DFT results

Calculations on KAs4O6I [#191] with G0W0@r2SCAN, before the exciton yield a theoretical G₀W₀ quasiparticle gap (excitonic effects neglected) of 4.59 eV.

With G0W0@r2SCAN, before the exciton, we obtain for calcium wolframate [#88] a theoretical G₀W₀ quasiparticle gap (excitonic effects neglected) of 6.54 eV.

With G0W0@r2SCAN, before the exciton, we obtain for monoclinic GaAlO3 [#12] a theoretical G₀W₀ quasiparticle gap (excitonic effects neglected) of 6.21 eV.

With G0W0@r2SCAN, before the exciton, we obtain for SrBi2O6 [#162] a theoretical G₀W₀ quasiparticle gap (excitonic effects neglected) of 3.13 eV.